First-principles data

DFT-PBE gives YCo2B6 in Pmma an average volume per atom of 9.0 Å^3/atom.
r²SCAN+rVV10 predicts that K₃LuBr₆ in P2₁/c has an average volume per atom of 33.9 Å^3/atom.